When BiPdTe [P213] (r2SCAN structure) is calculated with DFT-r2SCAN (remark: without dispersion, so weakly bound layers or chains may lie too far apart), the ballistic conductance per area (across the (001) plane) is 0.362 ×10¹⁵ S/m², the ballistic conductance per area (across the (110) plane) is 0.336 ×10¹⁵ S/m² and the ballistic conductance per area (across the (111) plane) is 0.340 ×10¹⁵ S/m².